{"compound": "gas-phase reaction SiF3(NHiPr) → SiHF3 + HN=CMe2", "method": "CCSD(T)//PBE0-D3(BJ)", "remark": "not checked against measurements", "enthalpy of activation, ΔH‡, at T = 298 K for one step [kJ mol⁻¹]": 299.3}